Calculated properties

Formula; Space group; System; Theory; Remark; Result
Cu2O; Pn-3m; Cl on O's site next to Zn on Cu's site, in its lowest form at each charge; HSE06 hybrid DFT; "the supercell may bias an open shell's anisotropy; not checked against measurements"; "minimum dE_f/dε over defect orientations for biaxial tensile strain in the (001) plane, q = +1, EF at the VBM -72 meV/%; upper bound over defect orientations of the formation energy change per unit tensile biaxial strain in the (001) plane, charge +1, Fermi level at VBM 4 meV/%; dE_f/dε for uniaxial stress ∥ [110] (ε > 0 in tension, q = +1, EF = E_VBM, min. over orientations) -26 meV/%; upper limit over orientations of the formation energy vs. tensile strain slope, uniaxial stress along [110], charge +1, Fermi energy at the valence band edge 9 meV/%"
(0001) face of beta-Si₃N₄ carrying 6.0 OH sites and 6.0 NH sites per nm²; -; gain peak (mostly the bend of NH bonded to two Si) in the infrared difference spectrum (after less before, reacting groups only, field normal to the surface, 20 cm-1 line width) of the step O-H* + SiMe3(NMe2) → O-SiMe3* + HNMe2, cell area 1.5 nm²; r2SCAN+rVV10; "not checked against measurements; the product may have lower forms"; increase in infrared intensity per cell (equivalent single line of the same height) 12 km/mol
amorphous phase of Al₃O₃N; -; reaction Al-N + H2 → Al-H + H-N of one molecule with one Al-N bond, minimum encountered when sampling such bonds; rev-vdW-DF2 on r2SCAN+rVV10 geometries; "the same calculation in r2SCAN+rVV10 missed its lab check on reaction energies; a learned potential made the glass; the search is unsure in glasses with a metal"; reaction energy ΔE referenced to the isolated molecule and the bare glass, negative if favorable 0.26 eV
corundum (Al₂O₃); -; complex of a substitutional C impurity at the Al site and a substitutional C impurity at the Al site, charge -2, Ci symmetry, local vibrational mode: the 4th highest of 5, shared by the defect's C and C; r2SCAN meta-GGA; its lab check passed, but had no case like this; "mode frequency (harmonic) 1034 1/cm; harmonic LVM frequency ω of the doubly ¹³C-labeled defect (both ¹²C replaced) 1011 1/cm"
hydrogenated amorphous silicon carbide (SiC:H) with 42% H (modelled as Si40C44H60); -; reaction Si-Si + HBr → Si-Br + H-Si of one molecule with one Si-Si bond, at one 2.31 Å bond picked as typical, with the attacked Si bonded to 1 H, 2 C and 1 Si, and the leaving Si to 2 C and 2 Si at angles of 103°, 113° and 114° to the bond, at the transition state; r2SCAN+rVV10; "the glass is a bond-switching model; other bonds change too; the highest of 2 saddles"; "imaginary frequency ν‡ with the rest of the glass network frozen 841 1/cm; Si···Si separation between the attacked centre and the departing atom 2.52 Å; distance from the molecule-derived Br to the attacked Si site 2.96 Å; distance between the attacking molecule's bromine and the transferring hydrogen 2.00 Å; separation between the departing silicon and the hydrogen being transferred 2.01 Å"
a Ga vacancy near the interface of HfO2 on GaAs(110); -; 5.0 Å into the GaAs from interface 2, the lower (110) face of GaAs against HfO2, at a site bonded to 4 As; r2SCAN meta-GGA; "one site in one model; the defect moves or rebonds away from this site; a broken-symmetry spin state; the same calculation in HSE06 missed its lab check"; "effective correlation energy U for defect charge q = 0 -0.61 eV; effective correlation energy U for defect charge q = -1 0.28 eV"
α-cristobalite SiO₂(101) slab with single (Q3) silanols at a coverage of 4.9 nm⁻²; -; "Zr atom (in C9H24N3O3Zr; bonded to 3 N, and to 2 O of the surface) of the adsorbed product of the step O-Zr(NEtMe)3* + O3 → O-Zr(NEtMe)2(NMeCHMe-OOOH)* (earlier: Zr(NEtMe)4 binds at O-H and loses NEtMe as HNEtMe), adsorption density 0.61 nm⁻²"; r2SCAN on r2SCAN+rVV10 geometries; the product may have lower forms; "Bader effective charge of zirconium in the ground state 2.45 e; Zr Bader charge (core-hole state, incl. hole charge) 2.39 e; ΔN_Bader of the adsorbate (core-hole state minus ground state, overestimates charge transfer) 0.20"
gaseous MoCpCl; -; name: chloro(cyclopentadienyl)molybdenum; binary-encounter-Bethe (BEB) theory on G0W0 levels//ωB97X-D3(BJ); not checked against measurements; "rate coefficient for ionization by electron impact (Maxwell–Boltzmann distribution, k_BT_e = 2 eV) 1.6e-15 m³/s; rate coefficient for ionization by electron impact (Maxwell–Boltzmann distribution, k_BT_e = 3 eV) 8.8e-15 m³/s; rate coefficient for ionization by electron impact (Maxwell–Boltzmann distribution, k_BT_e = 5 eV) 4.3e-14 m³/s; rate coefficient for ionization by electron impact (Maxwell–Boltzmann distribution, k_BT_e = 10 eV) 1.8e-13 m³/s"
Mo₃Al; No. 223; P hopping between interstitial positions, in 1 bar PH₃ + 1 bar H₂, dilute limit assumed, compound phases excluded; r2SCAN+rVV10 + harmonic transition-state theory on rescaled r2SCAN geometries and vibrations; not checked against measurements; "log₁₀[Φ/(atoms m⁻¹ s⁻¹)] at 100 °C -36.4; log₁₀[Φ/(atoms m⁻¹ s⁻¹)] at 400 °C -9.9; log₁₀[Φ/(atoms m⁻¹ s⁻¹)] at 800 °C 2.5"
GaAs; -; complex of an As-on-Ga antisite and a H interstitial, charge 0, spin 1/2, about C3v symmetry, nucleus: As with 3 Ga at 2.43 Å, 4.06 Å from the atom with the most spin; HSE06 hybrid DFT; this charge is never the stable one; "spin density integrated over the atom's Voronoi cell 0.068 electrons; Ns↑ − Ns↓ in the atom's PAW sphere 0.005 electrons; integrated p spin density inside the atomic PAW sphere 0.029 electrons"
a-InGaO (In:Ga = 1:5); -; "Ga atom (bonded to 4 O; 2.72 Å from the defect) at an O vacancy (charge +2; the missing O was bonded to 2 Ga; nearest metals Ga at 2.7 Å, Ga at 2.7 Å, Ga at 2.9 Å, Ga at 2.9 Å and Ga at 3.4 Å)"; r2SCAN meta-GGA; "not checked against measurements; a learned potential made the glass; includes a lasting rearrangement of the glass; without the cell's charged background, about 0.2 eV higher per unit of positive charge; with the core hole its sign may differ"; "ΔEB(Ga 1s, initial state) with respect to the pristine-film Ga average -0.27 eV; ΔEB(Ga 1s, initial state) with respect to the same site in the defect-free cell -0.20 eV"
GaN; -; complex of a substitutional Sc impurity at the Ga site and a substitutional Sn impurity at the Ga site, charge +1, atom: Sn with 4 N at 2.03 to 2.05 Å, part of the defect; PBEsol ΔSCF on r2SCAN geometries; such values missed their lab check, which had only other elements; Sn 3d XPS chemical shift vs. Sn on the Ga site (q = +1) -0.03 eV